DFT results

According to transition-state theory on optB88-vdW//r2SCAN+rVV10, the reaction O-H* + MoO2Cl2 → O-MoO2Cl* + HCl at a full inhibitor layer of butanal (bound by butanal + H* → C4H9O*; 3.0 per nm²) on monoclinic ZrO₂(-111), hydroxylated (4.5 bridging OH per nm²) (1.33 nm² cell, gas at 10 Pa) (remark: not checked against measurements; a lower path may exist; from a constrained structure, not a true saddle; the top may be a constrained point on the way into the layer; with estimated vibrations) has a log10[k(400 °C)/s⁻¹] for the adsorbed precursor state reacting of 6.5.